Calculated properties

ωB97M-V//ωB97X-D3(BJ) run on gas-phase ion-pair formation e⁻ + HfCp(OMe)3 → HfCp(OMe)2⁺ + OCH3⁻ + e⁻ (remark: not checked against measurements) finished: E_th (thermochemical, 0 K) = 8.98 eV
transition-state theory on r2SCAN+rVV10 run on amorphous SiO2 surface bearing 4.1 Si-CH3 groups per square nanometer, etch step (*O)3Si(CH3) + HF(g) + NH3(g) → (*O)3SiF + CH4(g) + NH3(g) (HF replacing CH3, with NH3 as the proton's relay), Si site with initial Si-O bond lengths of 1.62, 1.64 and 1.67 Å and Si-C of 1.85 Å, cleavage of the 1.85 Å bond, 1.45 nm² surface cell (remark: this method missed its lab check on barriers; a lower path may exist; may include the release of crowding strain; one patch of a glass that a learned potential made; one site of one small amorphous model) finished: log10 of the rate constant in s⁻¹ for passage from the adsorbed state through the TS at 25 °C = -23.1, log10 of the rate constant in s⁻¹ for passage from the adsorbed state through the TS at 250 °C = -8.4, log10 of the rate constant in s⁻¹ for passage from the adsorbed state through the TS at 600 °C = -0.6
ωB97M-V/SMD//B3LYP-D4 with no outer waters run on aqueous conversion of [WO2(C2H3O2)(OH)3]²⁻ (distorted octahedral, singlet, ligand bound by 1 carboxyl O) to [WO3(C2H3O2)(OH)]²⁻ (trigonal bipyramidal, singlet, ligand bound by 1 carboxyl O), balanced by liquid water; ligand, in any protonation state: acetate (remark: not checked against measurements) finished: standard free energy change ΔG° at 25 °C = -16.4 kJ mol⁻¹
rev-vdW-DF2//r2SCAN+rVV10 run on NH2(ads) on freestanding ML-WSe2, intact molecule, surface coverage 0.66 nm^-2 (remark: not checked against measurements) finished: adsorbate binding energy E_b (more negative = stronger binding) = -0.26 eV
rev-vdW-DF2 on r2SCAN+rVV10 geometries run on isolated Sc atom on defective free-standing ML 1T-ZrS2 (one V_S, upper S sublayer) (remark: not checked against measurements; may not be converged) finished: penetration barrier through the sheet from the most stable site = 1.92 eV
transition-state theory on r2SCAN+rVV10 run on bare W(110), tetrakis(tert-butoxo)hafnium adsorbed on a full inhibitor layer of (dimethylamino)trimethylsilane (bound by SiMe3(NMe2) → SiC5H14N* + ½ H2; 2.0 per nm²), 1.48 nm² cell (remark: not checked against measurements; with estimated vibrations) finished: log10 k_des (k_des in s⁻¹) for desorption of the intact molecule at 150 °C = 12.9
rev-vdW-DF2 run on N2H4 adsorption complex on clean Ru(0001), intact molecule, surface coverage 0.99 nm^-2 (remark: the same calculation in r2SCAN+rVV10 missed its lab check) finished: adsorbate binding energy E_b (more negative = stronger binding) = -1.74 eV
r2SCAN+rVV10 run on Ce:HfO2 in the antipolar Pbca phase, 12.5 cation% Ce, stress-free, Hf28Ce4O64 SQS supercell, one configuration finished: shortest lattice parameter of the pseudocubic cell = 5.053 angstrom, middle pseudocubic lattice parameter = 5.103 angstrom, longest edge of the pseudocubic cell = 5.260 angstrom